crystal, space group, system, theory, net spin on the atom (in its Voronoi cell) [electrons], net s spin on the atom (in its PAW sphere) [electrons], net p spin on the atom (in its PAW sphere) [electrons], net d spin on the atom (in its PAW sphere) [electrons]
diamond cubic Si, Fd-3m, "As on Si's site next to Pt on Si's site, charge 0, spin 1/2, about Cs symmetry, nucleus: Si with 4 Si at 2.35 to 2.36 Å, 5.95 Å from the atom with the most spin, mean of 2 alike", HSE06, 0.034, 0.004, 0.013, 0.001